DFT results

HfWO5 (Pm, no. 6), -1% (010) biaxial strain by GGA-PBEsol -> atomic volume 13 Å³ per atom
PdCu3As2 (P-4m2, no. 115) by WC -> atomic volume 15 Å³ per atom